Calculated properties

[PBEsol] Pb2Mn in I4/mcm: volume = 22.7 A^3/atom
[sX-LDA] GeSi2 in I4_1/amd, under uniaxial strain of -2% in the [100] direction: theoretical bandgap = 0.55 eV
[HSE06] SnSc2P in R-3m (remark: without LO-TO splitting): highest optical phonon frequency at Γ = 368 cm^-1
[LDA] InY3N in Pm-3m: minimum optical phonon frequency ω_min at the Γ point (imaginary modes negative) = 116.1 cm^-1
[HSE06] LaBa2SbO6 in Fm-3m (remark: without LO-TO splitting): highest optical phonon frequency at Γ = 765 cm^-1
[r2SCAN] HgHf2Ti in P4/mmm, on the lattice of MgHf2Ti (remark: without LO-TO splitting): highest optical phonon frequency at Γ = 222 cm^-1
[PET-OMat-S (machine-learned potential)] RhIr3Mn2Ta2 in Fmmm: polycrystalline transverse sound velocity = 2.740 km s⁻¹, Debye temperature derived from elastic moduli = 370.0 K
[PET-OMat-S (machine-learned potential)] MgZn5Te6 in P3m1, -1.6% biaxial strain in the (10-10) plane: volume = 29.8 A^3/atom